formula	space group	case	functional	result
Y2Ni2In	Cmmm	(010) face, slab: large	the study of adsorption in HSE06 (starting from r²SCAN's structures)	HSE06-calculated chlorine adsorption energy ΔE_Cl -2.62 eV; adsorption energy E_ads of OH calculated with the HSE06 hybrid functional -1.81 eV; HSE06-calculated ΔE_Cl* − ΔE_OH* -0.801 eV
Ti4CN3	R-3m	(01-18) face	the study of adsorption in HSE06 (starting from r²SCAN's structures)	HSE06-calculated chlorine adsorption energy ΔE_Cl -1.534 eV
Mg3GaN	Pm-3m	(100) face	the study of adsorption in HSE06 (starting from r²SCAN's structures)	HSE06-calculated chlorine adsorption energy ΔE_Cl -2.203 eV
layered perovskite Sr2TiO4	-	(001) face	the study of adsorption in HSE06 (starting from r²SCAN's structures)	HSE06-calculated chlorine adsorption energy ΔE_Cl 0.45 eV